Simulation summary

TlK₂Cl₃ (Immm), (100)-plane biaxial strain: +1.5% | LDA | cell volume per atom 29 Å3/atom
Sc₃As₂ (R3̄m) | vdW-DF3-opt2 | mean density of states in a window of roughly ±0.2 eV centred on EF 0.867 states/eV per atom
AgV (Pmma) | GGA-PBEsol | formation energy per atom 0.4 eV per atom
InGaAl2P4 (Amm2) | GGA-PBEsol | cell volume per atom 22 Å3/atom
Ga₂Zn₃Pd₃Ba₃Si (Cm) | optPBE-vdW | theoretical energy gap 0.0 eV
NaCl-type MgTe, (001)-plane biaxial strain: +1% | PET-OMat-S (machine-learned potential) | elastic strain energy 1.618 meV per atom | average in-plane stress (tensile positive) 0.948 GPa
ordered Ge₀.₁₂₅Si₀.₈₇₅ (Cm), (001)-plane biaxial strain: -2.4% | evGW0@r2SCAN | theoretical energy gap 0.9 eV
Tl₄As₃Bi (Amm2) | PET-OMAD-S (machine-learned potential) | bulk modulus B0 39 GPa